bare a-InGaZnO4, O atom (bonded to H and C; donating an H bond to O) of intact adsorbed acetic acid, adsorption density 0.86 nm⁻² | PBEsol ΔSCF on r2SCAN+rVV10 geometries (remark: its lab check passed, but had no case like this; one small patch, and a learned potential made the glass; at best metastable, as a reacted form is lower) | core-level O 1s binding energy (from the vacuum level of the adsorbate-free surface, calibrated to one measured line) 538.57 eV | core-level O 1s binding-energy shift (relative to the substrate's own line) 2.48 eV